Computed values

crystal & space group & method & atomic volume [Å^3/atom] \\
\hline
YScMg4 & C2/m & DFT-r2SCAN & 24.5 \\